Calculated properties

Formula	Space group	Theory	Remark	Result
Mg-Pd-Au-Bi compound Mg2Pd4AuBi	R-3m, #166	r2SCAN meta-GGA	elastically unstable	elastic constant (C11) 172 GPa; elastic constant (C12) 103 GPa; elastic constant (C13) 91.3 GPa; elastic constant (C33) 141 GPa; elastic constant (C44) 19.4 GPa; elastic constant (C14) -28.2 GPa
AsBaGeRh2	I4mm, #107	r2SCAN meta-GGA	-	mean Bader charge (Ba) 1.32 e; mean Bader charge (Rh) -0.39 e; mean Bader charge (Ge) -0.13 e; mean Bader charge (As) -0.40 e
Sc4Mg5Hf	P4/mmm	r2SCAN meta-GGA	-	interband ε2 (3 eV) 7.7; interband ε2 (5 eV) 7.1
Y2MnPt9	P4/mmm	r2SCAN meta-GGA	-	net magnetic moment 0.41 μB per atom